Simulation summary

DFT-r2SCAN gives filled skutterudite NdOs4Sb12 (remark: metallic, and in good metals electrons carry most of the heat) a bulk over shear modulus of 1.83, a longitudinal sound speed of 4.46 km/s, a transverse sound speed of 2.51 km/s, a mean sound speed of 2.79 km/s, a Debye temperature of 287 K and a minimum lattice thermal conductivity of 0.63 W/(m K). As measured, it has a Debye temperature of 255 K (skutterudite, calorimetric, fit with separate Einstein term for Nd, specific heat fit).
DFT-r2SCAN predicts that Ni2RhPtSi2 (P4mm) (remark: metallic, and in good metals electrons carry most of the heat) has a bulk over shear modulus of 2.87, a longitudinal sound speed of 5.71 km/s, a transverse sound speed of 2.79 km/s, a mean sound speed of 3.13 km/s, a Debye temperature of 404 K and a minimum lattice thermal conductivity of 1.2 W/(m K).
DFT-r2SCAN predicts that YCr4Al8 (I4/mmm) (remark: metallic, and in good metals electrons carry most of the heat) has a bulk over shear modulus of 1.13, a longitudinal sound speed of 7.25 km/s, a transverse sound speed of 4.62 km/s, a mean sound speed of 5.08 km/s, a Debye temperature of 597 K and a minimum lattice thermal conductivity of 1.4 W/(m K).
DFT-r2SCAN gives Pb3Zn3V2TeO14 (P321) a bulk over shear modulus of 2.73, a longitudinal sound speed of 3.90 km/s, a transverse sound speed of 1.94 km/s, a mean sound speed of 2.17 km/s, a Debye temperature of 265 K and a minimum lattice thermal conductivity of 0.73 W/(m K).
DFT-r2SCAN gives Sr2NiPd4Sn3 (P-4m2) (remark: metallic, and in good metals electrons carry most of the heat) a bulk over shear modulus of 4.69, a longitudinal sound speed of 3.69 km/s, a transverse sound speed of 1.51 km/s, a mean sound speed of 1.70 km/s, a Debye temperature of 181 K and a minimum lattice thermal conductivity of 0.47 W/(m K).
DFT-r2SCAN predicts that ZnRuTaO6 (P42nm) has a bulk over shear modulus of 2.43, a longitudinal sound speed of 6.58 km/s, a transverse sound speed of 3.39 km/s, a mean sound speed of 3.80 km/s, a Debye temperature of 507 K and a minimum lattice thermal conductivity of 1.5 W/(m K).
DFT-r2SCAN gives Sc2NbCo2 (Immm) (remark: metallic, and in good metals electrons carry most of the heat) a bulk over shear modulus of 2.80, a longitudinal sound speed of 5.33 km/s, a transverse sound speed of 2.62 km/s, a mean sound speed of 2.95 km/s, a Debye temperature of 342 K and a minimum lattice thermal conductivity of 0.89 W/(m K).
r²SCAN+rVV10 gives C6H12ClCuNO5 (Cc) a bulk over shear modulus of 2.43, a longitudinal sound speed of 4.35 km/s, a transverse sound speed of 2.24 km/s, a mean sound speed of 2.51 km/s, a Debye temperature of 367 K and a minimum lattice thermal conductivity of 1.2 W/(m K).